Simulation summary

Task: estimate the r2SCAN+rVV10 result for Ba2InGaSe5 [Cmc21, no. 36].
Answer: Ba 5p orbital occupancy per atom 6.0, occupied Ba 5p band centre relative to the VBM -12.14 eV, In 5s orbital occupancy per atom 1.0, occupied In 5s band centre relative to the VBM -5.43 eV, In 5p orbital occupancy per atom 1.6 and Ga 4s orbital occupancy per atom 1.0

Q: What does r2SCAN+rVV10 give for Zn(C2NF3)2(AsF6)2 [P21/c, no. 14]?
A: The As 4p orbital occupancy per atom is 0.9, the occupied As 4p band centre relative to the VBM is -4.67 eV, the N 2p orbital occupancy per atom is 3.6, the occupied N 2p band centre relative to the VBM is -2.28 eV, the F 2p orbital occupancy per atom is 5.5 and the occupied F 2p band centre relative to the VBM is -2.28 eV.

Task: estimate the DFT (r2SCAN) result for Er4Rh7Ge6 [Im-3m, no. 229].
Answer: Ge 4p orbital occupancy per atom 2.8 and DOS-weighted average of E − E_F over occupied Ge 4p states -3.30 eV

Task: estimate the r2SCAN+U result for Eu2ScMoO6 [P21/c, no. 14].
Answer: Eu 5d orbital occupancy per atom 1.0, DOS-weighted average of E − E_F over occupied Eu 5d states -4.63 eV, Eu 4f orbital occupancy per atom 6.5, DOS-weighted average of E − E_F over occupied Eu 4f states -0.69 eV, Sc 3d orbital occupancy per atom 1.2 and DOS-weighted average of E − E_F over occupied Sc 3d states -4.74 eV

Q: What does DFT (r2SCAN) give for Sc2Au3In5 [Cmc21]?
A: The Sc 3d orbital occupancy per atom is 1.8, the DOS-weighted average of E − E_F over occupied Sc 3d states is -1.78 eV, the Au 5d orbital occupancy per atom is 9.5, the DOS-weighted average of E − E_F over occupied Au 5d states is -5.39 eV, the In 5s orbital occupancy per atom is 1.2 and the DOS-weighted average of E − E_F over occupied In 5s states is -5.95 eV.

Q: What does DFT (r2SCAN) give for Rh2WGa [P4/mmm, no. 123]?
A: The Rh 4d orbital occupancy per atom is 8.3, the DOS-weighted average of E − E_F over occupied Rh 4d states is -3.39 eV, the W 5d orbital occupancy per atom is 4.8, the DOS-weighted average of E − E_F over occupied W 5d states is -3.20 eV, the Ga 4s orbital occupancy per atom is 1.0 and the DOS-weighted average of E − E_F over occupied Ga 4s states is -8.07 eV.

Task: estimate the DFT (r2SCAN) result for PuCoGa [P-62m, no. 189].
Answer: Ga 4s orbital occupancy per atom 1.0, DOS-weighted average of E − E_F over occupied Ga 4s states -6.61 eV, Ga 4p orbital occupancy per atom 2.0 and DOS-weighted average of E − E_F over occupied Ga 4p states -2.77 eV

Q: What does DFT (r2SCAN) give for Nb13Au3 [Pmmm, no. 47]?
A: The Nb 4d orbital occupancy per atom is 4.3, the DOS-weighted average of E − E_F over occupied Nb 4d states is -1.91 eV, the Au 5d orbital occupancy per atom is 9.4 and the DOS-weighted average of E − E_F over occupied Au 5d states is -5.65 eV.

Task: estimate the DFT (r2SCAN) result for SrSc2MgAu4 [R-3m, no. 166].
Answer: Sc 3d orbital occupancy per atom 2.0, DOS-weighted average of E − E_F over occupied Sc 3d states -2.25 eV, Au 5d orbital occupancy per atom 9.7 and DOS-weighted average of E − E_F over occupied Au 5d states -5.01 eV

Q: What does DFT (r2SCAN) give for MgAu7 [I4/mmm, no. 139]?
A: The Au 5d orbital occupancy per atom is 9.8 and the DOS-weighted average of E − E_F over occupied Au 5d states is -4.47 eV.

Q: What does r2SCAN+rVV10 give for La6PTe3S2 [C2/m, no. 12]?
A: The La 5d orbital occupancy per atom is 2.1, the La 4f orbital occupancy per atom is 0.2, the DOS-weighted average of E − E_F over occupied La 4f states is -2.30 eV, the P 3p orbital occupancy per atom is 3.7, the DOS-weighted average of E − E_F over occupied P 3p states is -2.82 eV and the Te 5s orbital occupancy per atom is 1.6.

Q: What does DFT (r2SCAN) give for Bi3MgZn2O8 [P-1]?
A: The O 2p orbital occupancy per atom is 5.1 and the DOS-weighted average of E − E_F over occupied O 2p states is -3.63 eV.